First-principles data

We ran r²SCAN on CsBiCr2O8 in P-3, No. 147 and found that its energy spacing of the two uppermost valence bands is 0.63 eV.
When Ca2ZrSnO6 in R3, No. 146 is calculated with r²SCAN, the energy spacing of the two uppermost valence bands is 0.01 eV.
We ran r2SCAN+rVV10 on ZnInAsTe in R3m and found that its energy spacing of the two uppermost valence bands is 0.00 eV.
We ran r²SCAN on La6MgGe2S14 in P3, No. 143 and found that its energy spacing of the two uppermost valence bands is 0.05 eV.
When ordered Na0.5Li0.5Te0.5S1.5 in P21/m, No. 11 is calculated with r²SCAN, the energy spacing of the two uppermost valence bands is 0.16 eV.
When hafnium dioxide (HfO2) in Pmn21, No. 31 is calculated with r²SCAN, the energy spacing of the two uppermost valence bands is 0.00 eV.
We ran r2SCAN+rVV10 on C17H14O4 in P-1, No. 2 and found that its energy spacing of the two uppermost valence bands is 0.19 eV.
We ran r2SCAN+rVV10 on cysteine (C3H7NO2S) in P212121, No. 19 and found that its energy spacing of the two uppermost valence bands is 0.00 eV.